PW91 predicts that Zn3PAs (space group Pmm2) (on the lattice of Zn3PSb) has a density of states within about 0.2 eV of the Fermi energy of 0.155 states/eV per atom.
DFT (r2SCAN) gives full-Heusler Pd2LiGe a density of states within about 0.2 eV of the Fermi energy of 0.420 states/eV per atom and an average Fermi velocity of 7.649 10⁵ m/s.
DFT (PBE) predicts that MoWC2 (space group No. 25) (-0.8% [010] uniaxial strain) has a density of states within about 0.2 eV of the Fermi energy of 0.187 states/eV per atom and an average Fermi velocity of 5.067 10⁵ m/s.
TPSS predicts that TiSi (space group No. 65) (+0.8% [001] uniaxial strain) has a density of states within about 0.2 eV of the Fermi energy of 0.550 states/eV per atom.
DFT (r2SCAN) predicts that BaSrNb2O6 (space group Fm-3m) has a density of states within about 0.2 eV of the Fermi energy of 0.254 states/eV per atom.
DFT-LDA gives TiN (-3% (001) biaxial strain) a density of states within about 0.2 eV of the Fermi energy of 0.368 states/eV per atom, an average Fermi velocity of 7.794 10⁵ m/s, an energy relative to the unstrained structure of 46.17 meV/atom and a mean in-plane stress σ_∥ (positive = tensile) of -28.13 GPa.
DFT (PBE) predicts that Ru2TiTa (space group No. 123) (+1.5% (100) biaxial strain) has a density of states within about 0.2 eV of the Fermi energy of 0.801 states/eV per atom.
DFT (r2SCAN) gives Pb3GeSn2 (space group No. 44) a density of states within about 0.2 eV of the Fermi energy of 0.165 states/eV per atom.